Computed values

HfTiCAs [P-6m2]
functional: r²SCAN
DOS(EF): 0.63 per eV per atom